Computed values

Mn2TaAl in P4/mmm / DFT-r2SCAN / mean imaginary part of the interband dielectric function from 800 to 2500 nm 24
LiMnSb in P4/nmm / DFT-HSE06 / calculated Eg^dir 1.80 eV / calculated band gap with SOC 1.19 eV
CaNi4Sn in F-43m, #216 / DFT-r2SCAN / absorptive part of the interband relative permittivity at 3 eV 10 / absorptive part of the interband relative permittivity at 5 eV 7.2
FeNpI6 in P-31m / r²SCAN+U+rVV10 / EFG tensor eigenvalue Vzz for Fe -19.1 ×10²¹ V/m² / η of the EFG at Fe 0.00 / EFG tensor eigenvalue Vzz for I -23.1 ×10²¹ V/m² / η of the EFG at I 0.61 / magnitude of the I quadrupole coupling constant 384 MHz / max. NQR freq. (I) 108 MHz
PtF3 in R-3, #148 / DFT-r2SCAN / heat of formation -1.32 eV/atom
CeMg2Ni9 in R-3m, #166 / DFT-r2SCAN / heat of formation -0.24 eV/atom
CsK2BO3 in Pmmn, #59 / DFT-r2SCAN / DOS effective mass md* of the conduction band 0.47 m0 / electron effective density of states (Nc) at room temperature 8.1e+18 per cm³ / energy offset of the second conduction band from the first 1.27 eV / hole effective mass 4.8 m0 / density-of-states mass md* for holes 4.6 m0 / effective DOS Nv (T = 300 K) 2.5e+20 per cm³
TiNb15 in Pm-3m, #221 / DFT-r2SCAN / titanium 3d occupation number per atom 2.7 / centre of gravity of the occupied Ti 3d states with respect to the Fermi energy -1.17 eV / niobium 4d occupation number per atom 4.3 / centre of gravity of the occupied Nb 4d states with respect to the Fermi energy -1.64 eV
Ti3NbIr in P-1, #2 / DFT-r2SCAN / bandwidth of hyperbolic dispersion 0.00 eV / mean imaginary part of the interband dielectric function from 800 to 2500 nm 52
SrAcAgS3 in Cmcm, #63 / r²SCAN+SOC / spin splitting of the valence band 0.00 meV / valence-band spin-splitting coefficient α 0.00 eV Å / CB spin splitting 0.00 meV / spin-splitting parameter α of the conduction band 0.00 eV Å
CH5N5O6PbS in P-1 / r²SCAN+rVV10 shifted to the HSE06 gap / long-wavelength index of refraction 1.82 / ε_inf 3.33 / real refractive index (589 nm) 1.87 / long-wavelength birefringence 0.155 / optical birefringence at 589 nm 0.166 / νd 26
Nd2CdGe2 in P4/mbm, #127 / DFT-r2SCAN / Ge–Ge nearest-neighbor distance 2.51 Å / distance between the nearest cadmium and germanium atoms 2.99 Å / distance between the nearest neodymium and germanium atoms 3.05 Å